Q: What does PBE give for a Ca2PdPt(110) slab (Fm-3m, cubic)?
A: The E_surf is 0.75 J/m².